Simulation summary

* (CH3)3SiCl adsorbed on the clean TiN(100) surface, adsorbed as the whole molecule, 0.86 per square nanometre: rev-vdW-DF2 (remark: at best metastable, as a reacted form is lower in r2SCAN+rVV10) shortest Cl-Ti bond length between adsorbate and surface 2.82 Å